{"compound": "AlN", "system": "aluminum antisite on the nitrogen site, total magnetic moment 3 μB for q = +1 and 2 μB for q = 0", "method": "HSE06", "generalized coordinate change ΔQ, charge states +1/0 [amu^½ Å]": 1.95, "maximum atomic displacement between charge states +1 and 0 [Å]": 0.25}
{"compound": "indium zinc oxide (amorphous, 2 In per 1 Zn)", "system": "O atom (bonded to 3 In; 3.53 Å from the defect) at interstitial H (charge -1; as a hydroxyl; nearest metals In at 2.4 Å, In at 2.7 Å, In at 2.7 Å, In at 3.3 Å and In at 3.4 Å)", "method": "LAK on r2SCAN geometries", "remark": "such values missed their lab check; a learned potential made the glass; it may ionize in a larger cell; metals trap two of the electrons, and in HSE06 such forms are almost never as stable as charge +1", "¹⁷O QCC (C_Q) [MHz]": 3.84}
{"compound": "isolated V adatom on single-layer WS2", "method": "r2SCAN+rVV10", "minimum adatom–S distance in the ground-state adsorption geometry [Å]": 2.31, "adsorption height at the most stable site, measured from the clean surface's topmost atom [Å]": 1.35, "Bader charge at the most stable site [e]": 0.97, "abs(ms) of the adatom from Hirshfeld partitioning, lowest-energy adsorption site [μ_B]": 3.28}
{"compound": "reaction Al(CH3)3* → Al(CH3)2* + CH3* on Al-terminated γ-TiAl(110) precovered with 8.8 CH3 per nm²", "system": "1.37 nm² of surface per periodic cell", "method": "harmonic transition-state theory on r2SCAN+rVV10//rev-vdW-DF2", "remark": "the same calculation in rev-vdW-DF2 missed its lab check on clean surfaces' barriers; the layer has a lower arrangement that the search missed; the saddle has no imaginary mode on a rigid slab; the surface itself rearranges; the layer rearranges into a higher form than its reference, and a lower one may exist; the search may have missed a lower arrangement of the layer; may include a further rebuilding of the surface; the layer is metastable; the slab's lower magnetic state isn't used; may be too fast, as any rise to the separated fragments isn't counted", "log10 of the probability of reaction per impinging gas molecule at 300 °C, provided the layer does not block it": -17.3}
{"compound": "dissociation of adsorbed SiCl4 into adsorbed SiCl3 and adsorbed Cl on the Si-terminated (111) surface of CoSi2 precovered with 9.0 Cl per nm²", "system": "1.12 nm² of surface per periodic cell", "method": "harmonic transition-state theory on optB88-vdW//rev-vdW-DF2", "remark": "the same calculation in rev-vdW-DF2 missed its lab check on clean surfaces' barriers; the surface itself rearranges; the barrier may be too high, as the path starts above the reactants' lowest state; the saddle has no imaginary mode on a rigid slab; the layer rearranges into a higher form than its reference, and a lower one may exist; may include a further rebuilding of the surface; the saddle is mainly another motion than the bond's breaking; may be too fast, as any rise to the separated fragments isn't counted", "decadic logarithm of the forward rate coefficient in s⁻¹ at 200 °C": -19.2, "decadic logarithm of the forward rate coefficient in s⁻¹ at 300 °C": -13.8, "decadic logarithm of the forward rate coefficient in s⁻¹ at 400 °C": -9.9}
{"compound": "reaction HfH(NH2)CpCl2* → HfH(NH2)Cl2* + (Cp)* on Hf/N-terminated HfN(100)", "method": "harmonic transition-state theory on r2SCAN+rVV10//rev-vdW-DF2", "remark": "the same calculation in rev-vdW-DF2 missed its lab check on barriers", "decadic logarithm of the forward rate coefficient in s⁻¹ at 200 °C": 4.3, "decadic logarithm of the forward rate coefficient in s⁻¹ at 300 °C": 5.8, "decadic logarithm of the forward rate coefficient in s⁻¹ at 400 °C": 6.8, "log10(k_rev/s⁻¹) at 300 °C, per site at unit coverages": 1.5}
{"compound": "zinc-blende GaAs", "space_group": "F-43m", "system": "Si on As's site next to a vacancy of As, net spin 1 μB at charge -1 and 0 μB at charge -2, in a metastable form at charge -1", "method": "r2SCAN", "remark": "one charge is never the lowest (negative U); the pair isn't bound at some charges; this method missed its lab check", "E(-/2-) - E_VBM [eV]": 0.81, "E_CBM - E(-/2-) [eV]": 0.15}
{"compound": "indium zinc oxide (amorphous, 1 In per 2 Zn)", "system": "O atom (bonded to 3 In and 1 Zn; 3.49 Å from the defect) at an O vacancy holding one H (charge +1; as H on metal; the missing O was bonded to 2 In and 2 Zn; nearest metals Zn at 2.0 Å, In at 2.1 Å, Zn at 2.1 Å, In at 2.5 Å and Zn at 2.9 Å)", "method": "r2SCAN", "remark": "not checked against measurements; a learned potential made the glass; without the cell's charged background, about 0.2 eV higher per unit of positive charge; with the core hole its sign may differ", "initial-state O 1s core-level binding energy shift relative to the O average in the defect-free film [eV]": 0.01, "initial-state chemical shift of the O 1s XPS binding energy from the same atom's defect-free value [eV]": 0.10}